Simulation summary

With G₀W₀@r2SCAN, with the vacuum from r2SCAN, we obtain for a (101) slab of TiTl2O5 (Pnma) (against: water) a quasiparticle ionisation energy (IE) from G_0W_0 of 7.42 eV and an electron affinity from one-shot GW of 5.76 eV.